First-principles data

When MgIn2GeN4 (I-42m, tetragonal) is calculated with PBEsol, the m_h* (harmonic average over directions) is 0.275 m_0, the shear modulus (VRH average) is 64.99 GPa, the aggregate Young's modulus Y (VRH) is 169.3 GPa, the elastic stiffness coefficient c11 is 202.0 GPa and the elastic stiffness coefficient c12 is 110.4 GPa.